DFT results

AuOSSb in P2_1; HSE; calculated bandgap energy: 2.79 eV
BiLi2PuS4 in P2/m; r²SCAN; calculated bandgap energy: 1.03 eV
Na2O6TiV2 in C2/m; HSE; calculated bandgap energy: 2.41 eV
spinel Cr4FeLiO8; HSE; calculated bandgap energy: 2.72 eV
K2TaSbO6 in Fm-3m; HSE; calculated bandgap energy: 4.44 eV
Be2GeN4Si in I-4; GW (G₀W₀@r²SCAN); calculated bandgap energy: 5.41 eV
CuO5Pd2 in C2/c; HSE; calculated bandgap energy: 1.61 eV
CuPt-ordered InGaAs2 in R3m; HSE; calculated bandgap energy: 0.50 eV [experiment: Ga0.5In0.5As (alloy, F-43m): band gap = 0.75 eV]
Br10NaPu4 in I4/m; HSE; calculated bandgap energy: 0.00 eV
CaLa2Se4 in Fd-3m; HSE; calculated bandgap energy: 3.05 eV
Cu3InO6 in Cmmm; HSE; calculated bandgap energy: 1.85 eV
Mg2AtBr3 in P-3m1; HSE; calculated bandgap energy: 4.55 eV